[DFT (LDA)] Cd3MnS3Se in Amm2, +2% biaxial strain parallel to (001): largest atomic spin magnetic moment = 4.118 μB, magnetocrystalline anisotropy energy E_MCA (positive favors an easy axis) = -0.003 meV per atom, magnetocrystalline anisotropy energy per unit volume (positive values favor an easy axis) = -0.020 MJ/m³, local orbital moment on the most magnetic species = 0.006 μB
[DFT-PBEsol] Mg2Hg2STe3 in P3m1 (remark: without LO-TO splitting): ω_max(Γ) = 349 cm-1
[PET-OMat-S+D3(BJ) (machine-learned potential)] germanium diselenide in Fdd2, +2.4% biaxial strain parallel to (100): strain-induced change in total energy = 3.374 meV per atom, avg. in-plane stress (+ = tension) = 0.723 GPa
[DFT-r2SCAN] TiNiPt2AlGa in Pmm2, Pmm2 chemical order, 100% hetero-pairs: E_form = -0.71 eV atom⁻¹
[DFT-PBEsol] Na2InFeO4 in P2/m: E_form = -1.54 eV atom⁻¹
[DFT-HSE06] Ta2MoOs in Fm-3m: density of states N(E) averaged over approximately E_F ± 0.2 eV = 0.171 states/eV per atom, ⟨v_F⟩ = 4.388 10⁵ m/s
[r2SCAN+D3(BJ)] laitakarite (Bi4Se3), ε = +2.4% along [0001], all other strain components zero: strain-induced change in total energy = 1.835 meV per atom, uniaxial normal stress (compression negative) = 0.754 GPa
[DFT-HSE06] Ag2ScGaS4 in I-42m: average volume per atom = 23.0 Å³ per atom